Calculated properties

Task: estimate the LC-ωPBE-D3(BJ)/SMD//B3LYP-D4 result for OH⁻ attack on a Ge(SiH3)(OH)2-SiH3 cluster representing SiGe with Ge–Si bond rupture in aqueous medium (4 added explicit waters, c(etchant) = 1 mol/L, along the associative path) (remark: this method missed its lab check; ωB97M-V's barriers for Ge and SiGe are far above those from measured etch rates).
Answer: Gibbs energy barrier at 25 °C (largest rise from the reactants or any minimum reached first) 88.7 kJ/mol and log10 of the Eyring rate per bond in s⁻¹ (25 °C, 1 mol/L of etchant) -2.8

Task: estimate the r2SCAN+rVV10 result for the reaction In(CH3)3(g) → In(CH3)2* + CH3* (dissociative adsorption; In(CH3)2 goes to the As atom and CH3 to the In atom) at two bonded surface atoms (bare In and bare As) on clean (110)-oriented InAs surface (1.57 nm² surface cell) (remark: not checked against measurements).
Answer: adsorption energy before reaction (negative if bound) -1.26 eV and reaction energy (from the separated reactants to the product) -1.51 eV

Q: What does PBEsol on HSE06 geometries give for Pt on Zr's site in monoclinic ZrO2 (P21/c) (charge -3, spin 1/2, about C1 symmetry, nucleus: Pt with 4 O at 2.02 to 2.33 Å and 1 Zr at 2.79 Å, part of the defect and with the most spin) (remark: transition-metal guests' couplings missed their lab check; this charge is never the stable one; the orbital term is left out, and may be large)?
A: The axial ¹⁹⁵Pt hyperfine coupling b (A∥ = a + 2b) is -206 MHz.

Task: estimate the G0W0@ωB97X-D3(BJ)//ωB97X-D3(BJ) result for gaseous Ni(OAc)2 (name: bis(acetato)nickel) (remark: not checked against measurements; a ground state's spin is unsure).
Answer: binding energy of occupied level 1 (counted from the highest, with levels of like energy grouped) 10.4 eV, binding energy of occupied level 2 (counted from the highest, with levels of like energy grouped) 10.8 eV, binding energy of occupied level 3 (counted from the highest, with levels of like energy grouped) 10.9 eV, binding energy of occupied level 4 (counted from the highest, with levels of like energy grouped) 11.3 eV, binding energy of occupied level 5 (counted from the highest, with levels of like energy grouped) 11.3 eV and binding energy of occupied level 6 (counted from the highest, with levels of like energy grouped) 11.6 eV

Q: What does r2SCAN molecular dynamics give for the recoil ejection of O from the surface of (110)-oriented aluminum with 6.7 × 10¹⁴ oxygen atoms/cm² added to its bare surface (outward normal impulse on an outermost oxygen atom bound to the surface via 2 aluminum neighbors, recoil energy 10.56 eV, one trajectory in a 0.90 nm² simulation cell at 0 K)?
A: The magnetic moment within the O's atomic spheres (at 4.95 fs) is 0.00 μB, the magnetic moment within the O's atomic spheres (at 10.99 fs) is 0.00 μB, the magnetic moment within the O's atomic spheres (at 19.34 fs) is 0.34 μB, the magnetic moment within the O's atomic spheres (at 28.22 fs) is 1.28 μB, the magnetic moment within the O's atomic spheres (at 40.5 fs) is 1.35 μB and the magnetic moment within the O's atomic spheres (at 54.28 fs) is 1.38 μB.

Task: estimate the B3LYP-D4/C-PCM with no outer waters result for [Sc(NO3)(OH)(H2O)4]⁺ in aqueous solution (distorted pentagonal bipyramidal, singlet, ligand bound by 2 O; ligand, in any protonation state: nitrate).
Answer: bond length from Sc to the ligand's O 2.297 Å, bond length from Sc to hydroxide 1.913 Å, shortest bond length from Sc to water 2.205 Å and longest bond length from Sc to water 2.240 Å

Q: What does harmonic transition-state theory on r2SCAN+rVV10//rev-vdW-DF2 give for the reaction Si3H8* → SiH3SiH2SiH2* + H* on Si-terminated NbSi2(10-12) precovered with 16.3 F per nm² (1.53 nm² cell) (remark: the same calculation in rev-vdW-DF2 missed its lab check on clean surfaces' barriers; the layer has a lower arrangement that the search missed; the barrier may be far too high, as the path may not begin at the reactant's lowest pose; the surface itself rearranges; counts from the reactant's rearranged layer; the top may be too high, as its layer is in a higher form than the reactant's; may include a further rebuilding of the surface)?
A: The log10 of the reaction probability per collision from the gas (300 °C, if the layer doesn't block it) is -19.0.

Q: What does r2SCAN give for Mg on Si's site next to Si on N's site in β-Si3N4 (P63/m) (on the N site with 3 Si neighbours at a mean 1.74 Å, net spin 0 μB at charge +3 and 1 μB at charge +2) (remark: it has rearranged away from the named sites; one vibration describes it poorly; such values missed their lab check)?
A: The Huang Rhys factor (charge +3, from the geometry of charge +2) is 36, the effective phonon energy (charge +3, along the +3/+2 configuration coordinate) is 21 meV, the Huang Rhys factor (charge +2, from the geometry of charge +3) is 36, the effective phonon energy (charge +2, along the +3/+2 configuration coordinate) is 24 meV, the emission width at 0 K (electron capture at charge +3) is 0.44 eV and the emission width at 0 K (hole capture at charge +2) is 0.44 eV.

Q: What does RPBE//rev-vdW-DF2 give for the elementary step *HI → *H + *I on the Si-terminated (111) surface of CoSi2 (remark: probably too high; no saddle, as the path falls straight to the products)?
A: The energy of the proposed path's top above the adsorbed reactant is 0.18 eV and the energy of the proposed path's top relative to the gas-phase reactant is 0.24 eV.

Task: estimate the r2SCAN+rVV10 result for the reaction O-Sb(OEt)2* + Sb(SiMe3)3 → O-Sb(OEt)(Sb(SiMe3)2)* + SiMe3(OEt) (ligand swap with a co-reactant; following O-H* + Sb(OEt)3 → O-Sb(OEt)2* + EtOH; the grafted Sb is bonded to one O of the surface) on α-cristobalite SiO2(101) with 4.9 single silanols per nm² (1.63 nm² cell).
Answer: Bader charge of the reacting O atom at the transition state -1.34 e and Bader charge of the reacting Si atom at the transition state 2.76 e

Q: What does r2SCAN+rVV10 on r2SCAN geometries give for the recoil ejection of TiF from the surface of (100)-oriented TiN with 11.2 × 10¹⁴ fluorine atoms/cm² added to its bare surface (outward momentum normal to the surface imparted to the entire TiF moiety, attached via 5 Ti–N bonds with its Ti lying 1.76 Å beneath the topmost atom, 0.71 nm² simulation cell, 0 K) (remark: not checked against measurements)?
A: The frozen-atom removal energy (to take neutral TiF far away with every atom frozen) is 8.72 eV.

Q: What does PBEsol give for one adsorbed Ag atom on an Hf(0001) substrate (remark: the same calculation in r2SCAN+rVV10 missed its lab check on metal adatoms)?
A: The adsorption energy from the free atom (negative if bound) is -3.363 eV.

Q: What does HSE06 on r2SCAN geometries give for an H atom (of a hydroxyl; nearest O at 1.032 and 1.50 Å; its O has Zn at 1.90 Å (which has 4 O), Zn at 1.95 Å (4 O), Zn at 2.03 Å (5 O)) at interstitial H (charge +1; as a hydroxyl; nearest metals Zn at 2.3 Å, Zn at 2.4 Å, Zn at 2.5 Å, Ga at 2.6 Å and In at 2.9 Å) in amorphous InGaZnO4 (cooled at 3 K/ps) (remark: such values missed their lab check, which had only other elements; a learned potential made the glass; includes a lasting rearrangement of the glass)?
A: The quadrupole coupling C_Q of ²H is 0.127 MHz and the field-gradient asymmetry η is 0.06.

Q: What does r2SCAN+rVV10 give for the ligand transfer Cl* + Hacac → acac* + HCl, which hands acac to a top Zn atom (originally bonded to 4 Cl) on δ-ZnCl2(100) (1.82 nm² cell) (remark: not checked against measurements; the product has a lower form)?
A: The reaction energy (from the separated reactants to the separated products) is 0.81 eV and the desorption energy of the gaseous product is 0.38 eV.

Q: What does PBEsol give for Pd_i diffusion in zircon-type hafnium orthosilicate (path: the lowest for long-range travel along one line, charge +2) (remark: not checked against measurements)?
A: The lowest principal value of the saddle's elastic dipole less the ground state's orientation average (positive if it expands the crystal) is -3.2 eV, the middle principal value of the saddle's elastic dipole less the ground state's orientation average (positive if it expands the crystal) is 1.1 eV and the highest principal value of the saddle's elastic dipole less the ground state's orientation average (positive if it expands the crystal) is 1.8 eV.

Q: What does CCSD(T)//ωB97X-D3(BJ) give for the gas-phase dissociative ionization e⁻ + IrMe(CO)3 → IrMe(CO)2 + CO⁺ + 2 e⁻ (remark: not checked against measurements)?
A: The thermochemical threshold energy at 0 K is 15.82 eV.